{"compound": "La2PI2", "space_group": "P-3m1", "method": "optB86b-vdW", "calculated density [g/cm³]": 5.37, "ΔE vs. competing phases [meV per atom]": -49, "DOS at the Fermi level [per eV per atom]": 0.38}